Computed values

| formula | symmetry | case | theory | remark | lowest Γ-point phonon frequency excluding acoustic modes (imaginary reported as negative) [cm⁻¹] |
|---|---|---|---|---|---|
| SnSiC | Cm | on the lattice of GeSiC | MACE-MPA-0 (machine-learned potential) | doubtful: it relaxed to a cell whose proportions differ from the given one's by over 8% | 47.72 |
| TiRh2Li | P4/mmm | - | HSEsol | - | 136.6 |
| Ag2CuAl3 | P-3m1 | - | PBEsol | - | 43.54 |
| CaZn2SeO6 | R3 | - | MACE-MPA-0+D3(BJ) (machine-learned potential) | - | 98.07 |